Formula  System  Functional  Remark  Oxygen-17 quadrupolar coupling C_Q [MHz]  Electric field gradient asymmetry parameter
InGaZnO4 in the amorphous phase  O atom (bonded to 2 In and 1 Ga; 2.79 Å from the defect) at an O vacancy (charge 0; the missing O was bonded to 1 In, 1 Ga and 1 Zn; nearest metals Ga at 1.7 Å, Zn at 1.8 Å, In at 2.4 Å, Zn at 3.2 Å and In at 3.4 Å)  DFT-r2SCAN  such values missed their lab check; a learned potential made the glass  4.90  0.86